DFT results

When CdSnIrO6 [P312] is calculated with r2SCAN meta-GGA (remark: the magnetic order is undecided), the net magnetization is 0.00 μ_B/atom.
We ran r2SCANh on SnInLiGeN$_4$ [Pc] and found that its net magnetization is 0.00 μ_B/atom.
When the Ta-Fe-Zn-Sn compound Ta$_2$Fe$_4$ZnSn [P4/mmm] is calculated with r2SCAN+rVV10, the net magnetization is 0.00 μ_B/atom.
When the Hf-Mn-Ga-Sn compound HfMn$_6$GaSn$_5$ [P-6m2] is calculated with r2SCAN meta-GGA, the net magnetization is 0.00 μ_B/atom.
When Ti$_2$Cu$_2$B$_3$ (titanium copper boride) [Cmcm] is calculated with r2SCAN meta-GGA, the net magnetization is 0.00 μ_B/atom.
We ran DFT (PBEsol) on La4Bi2Sb [I-42d] and found that its net magnetization is 0.00 μ_B/atom.
When Na3YSi6O15 [C2/m] is calculated with r2SCAN meta-GGA, the net magnetization is 0.00 μ_B/atom.
We ran DFT (PBEsol) on TlPt$_3$O$_6$ (thallium platinum oxide) [Cmmm] and found that its net magnetization is 0.00 μ_B/atom.
We ran r2SCAN meta-GGA on Sr$_2$InIrO$_6$ (strontium indium iridium oxide) [C2/m] and found that its net magnetization is 0.00 μ_B/atom.
When Ti$_4$P$_3$S [P6$_3$/mmc] is calculated with r2SCAN meta-GGA (remark: the magnetic order is undecided), the net magnetization is 0.15 μ_B/atom.
We ran r2SCAN meta-GGA on the Mg-Zr-Rh-Ga compound MgZrRhGa [F-43m] and found that its net magnetization is 0.00 μ_B/atom.
We ran r2SCAN+rVV10 on C29H4 [P-1] and found that its net magnetization is 0.00 μ_B/atom.
We ran DFT (PBEsol) on VNi2Ga2 [P-3m1] and found that its net magnetization is 0.24 μ_B/atom.
When CaTa<sub>2</sub>NbON<sub>5</sub> [P3<sub>1</sub>, #144] is calculated with HSE06 hybrid DFT, the net magnetization is 0.00 μ_B/atom.
We ran HSE06+D3 on SnS [Pnma] and found that its net magnetization is 0.00 μ_B/atom.
When Y$_2$HPO$_2$ [Cmcm] is calculated with r2SCAN+D4, the net magnetization is 0.00 μ_B/atom.
We ran r2SCAN+rVV10 on Pb4Bi2Te [R-3m] and found that its net magnetization is 0.00 μ_B/atom.
We ran HSE06 hybrid DFT on Y$_3$O$_3$N [R-3m] and found that its net magnetization is 0.00 μ_B/atom.
When La$_3$Th$_2$As$_5$ (lanthanum thorium arsenide) [I4/mmm] is calculated with r2SCAN+rVV10, the net magnetization is 0.00 μ_B/atom.
When ordered SrZr$_{0.5}$Ti$_{0.5}$B$_2$O$_6$ [R-3] is calculated with r2SCAN meta-GGA, the net magnetization is 0.00 μ_B/atom.
When c-BAs is calculated with r2SCAN+rVV10, the net magnetization is 0.00 μ_B/atom.
We ran DFT (PBEsol) on Hf2Ta2C2SbP [P-6m2] and found that its net magnetization is 0.00 μ_B/atom.
We ran r2SCAN meta-GGA on ZnBe$_4$Se$_5$ (zinc beryllium selenide) [I-4] and found that its net magnetization is 0.00 μ_B/atom.
We ran DFT (PBEsol) on the Ti-Os-Cd compound Ti$_6$Os$_5$Cd [P4/mmm] and found that its net magnetization is 0.00 μ_B/atom.